We ran SevenNet-l3i5 (machine-learned potential) on VPd3Ni2Si3 (Amm2) and found that its formation energy per atom is -0.54 eV per atom.